Crystal; Symmetry; System; Method; Result
Au2SnSb; R-3m; -; r2SCAN; softest optical mode frequency at q = 0 (negative if unstable) 81.49 cm^-1
MgHg6Te7; R3m; -1.6% uniaxial strain along [0001]; HISS; "theoretical direct band gap 0.517 eV; E_strained − E_unstrained 1.670 meV atom⁻¹; axial stress under uniaxial loading (tensile positive) -0.963 GPa"
Y2Cu3Zn; R-3m; -; PBEsol; formation energy from the elements -0.2 eV atom⁻¹
CsKPdI4; Pmmm; -; TM; volume 45 Å³/atom
Al3Co4Si4; I-43m; on the lattice of Mg3Co4Si4; MS2; N(E) within ~0.4 eV of EF 0.408 states/eV per atom
Ti4CoCuAl4; Amm2; -; r2SCAN; "calculated density 4.759 g/cm3; ⟨dNN⟩ 2.627 angstrom; cell length a 4.017 angstrom; unit-cell parameter b 4.014 angstrom; unit-cell parameter c 18.26 angstrom; average distance between Co and its 12 nearest neighbours 2.647 angstrom"
Sc2PN; P4/mmm; at 4.5 GPa; PBEsol; N(E) within ~0.2 eV of EF 0.079 states/eV per atom
Sn2Si2CGe3; Amm2; -; HSE12; theoretical energy gap 0.0 eV